crystal & space group & method & bulk resistivity at room temperature [micro-ohm cm] \\
\hline
rhombohedral Ga2Al3 & No. 166 & r2SCAN & 5.1 \\
tetragonal V2Sn & No. 139 & PBEsol & 22.0 \\